Calculated properties

Formula, Symmetry, System, Method, Remark, ²⁷Al CQ [MHz], Asymmetry parameter η, Spin-up minus spin-down electron count in the atom's Voronoi cell [electrons], Spin-up minus spin-down s occupation in the atom's PAW sphere [electrons], d-projected spin magnetization within the atom's PAW sphere [electrons]
wurtzite aluminum nitride, P6_3mc, "defect pair of a native N interstitial and a Zr-for-Al substitution, charge -1, spin 1/2, about C1 symmetry, nucleus: Al with 4 N at 1.78 to 1.92 Å, 1.78 Å from the atom with the most spin", DFT-HSE06, this charge is never the stable one, 9.78, 0.88, 0.010, -0.001, 0.005